DFT results

solution-phase equilibrium C6H5NO2 + [Zr(OH)2(H2O)6]²⁺ ⇌ [Zr(C6H4NO2)(OH)(H2O)5]²⁺ + 2 H2O (solvent: water), ligand, in any protonation state: picolinate by PBE0-D3(BJ)/SMD//B3LYP-D4 with no outer waters (remark: not checked against measurements, and ωB97M-V/SMD's mean absolute error on binding constants is 9.3 log units) => logarithm of the equilibrium constant (log_10 K) at 25 °C 6.0